clean 2×1-reconstructed Si(001) surface, band of the symmetric B-H stretch of BH2 bonded to Ge (one mode per cell) at the reacting site after the step BH3(g) → BH2* + H* (at neighbouring atoms of two dimers in one row (bare Si and bare Ge)), 2.4 nm² per periodic cell by r2SCAN+rVV10 (remark: not checked against measurements; the product may have lower forms) => integrated IR absorption intensity per cell, polarised along the surface normal 18 km/mol
a-SiO2 surface at a coverage of 4.1 OH/nm², band of the bend of OH bonded to Si (mixed with the motion of the slab's own bonds; Si-O stretch of OH bonded to Si; the 2nd highest in wavenumber of 3 such; one mode per cell) at the reacting site before the step O-H* + SiMe2(NMe2)2 → O-SiMe(NMe2)2* + CH4, 1.5 nm² per periodic cell by PBEsol (remark: not checked against measurements; one small patch, and a learned potential made the glass; less sure, as it couples to atoms that were held) => integrated IR absorption intensity per cell, polarised along the surface normal 55 km/mol
β-Si3N4(0001) covered with NH2 (6.0 nm⁻²) and NH (6.0 nm⁻²), band of the scissor of NH2 bonded to Si (2 modes per cell) at the reacting site after the step N-H* + Si(nPr)Cl3 → N-Si(nPr)Cl2* + HCl, 1.5 nm² per periodic cell by PBEsol (remark: not checked against measurements; the product may have lower forms; rough, from few k-points) => sum of the two in-plane components of the infrared intensity per cell 4.4 km/mol
Ru(0001) surface with a (2×2) overlayer of O in hcp hollows at 0.25 ML coverage, band of the skeletal bend at C bonded to three C, Pt and Ru (mixed with the C-C stretch of CH2 bonded to C and Ru; rock of CH2 bonded to C and Ru; the highest in wavenumber of 4 such; one mode per cell) at the reacting site after the step Pt(MeCp)Me3 → C9H15Pt* + H* (Pt(MeCp)Me3 dissociates at a C-H bond of the ring's methyl), 1.0 nm² per periodic cell by PBEsol (remark: not checked against measurements; the product may have lower forms) => integrated IR absorption intensity per cell, polarised along the surface normal 2.2 km/mol
hydroxylated monoclinic HfO2(001), with 7.6 bridging OH per nm², band of the antisymmetric Hf-O stretch of OH bonded to two Hf (one mode per cell) at the reacting site after the step O-H* + O-MoO2Cl* → (O)2MoO2* + HCl (earlier: MoO2Cl2 binds at O-H and loses Cl as HCl), 1.1 nm² cell by PBEsol (remark: not checked against measurements; the product may have lower forms; less sure, as it couples to atoms that were held) => integrated IR absorption intensity per cell, polarised along the surface normal 0.7 km/mol
clean Si0.5Ge0.5(001)-2×1, band of the Si-H stretch of SiH bonded to two Ge and Si (one mode per cell) at the reacting site after the step Si2H6(g) → Si2H5* + H* (at the two atoms of one dimer (bare Si and bare Si)), 2.5 nm² cell by PBEsol (remark: not checked against measurements; the product may have lower forms) => integrated IR absorption intensity per cell, polarised along the surface normal 8.4 km/mol
amorphous InGaZnO4 with 6.9 OH per nm², band of the O-H stretch of OH bonded to Ga and In (one mode per cell) at the reacting site after the step O-H* + O-SiH2(NEt2)* → (O)2SiH2* + HNEt2 (earlier: SiH2(NEt2)2 binds at O-H and loses NEt2 as HNEt2), 1.2 nm² cell by rev-vdW-DF2 (remark: not checked against measurements; one small patch, and a learned potential made the glass; the product may have lower forms) => integrated IR absorption intensity per cell, polarised along the surface normal 4.8 km/mol
bare Mo(110), band of the in-plane vibration of H bonded to three Mo (the lower in wavenumber of 2 such; one mode per cell) at the reacting site before the step Br* + H* → HBr (earlier: HBr dissociates at a bond to H), 1.1 nm² cell by PBEsol (remark: not checked against measurements) => integrated IR absorption intensity per cell, polarised along the surface normal 0.1 km/mol